Calculated properties

Crystal & Symmetry & Case & Functional & Result \\
\hline
InAl5As3Sb3 & P3m1 & - & DFT (PBEsol) & ΔE_f -0.21 eV/atom \\
CsHSe3 & P2_1 & - & DFT (PBEsol) & ΔE_f -0.41 eV/atom \\
In2PAs & P3m1 & ε_biax = +1.2% in the (0001) plane & DFT (PBEsol) & lowest optical-branch frequency at the BZ center (negative for an imaginary mode) 36.20 cm^-1 \\
Sc2InAlN4 & Pm & +1% biaxial strain in the (010) plane & GW (G0W0 from HSE06) & calculated smallest valence-to-conduction band gap at the same k-point 3.216 eV \\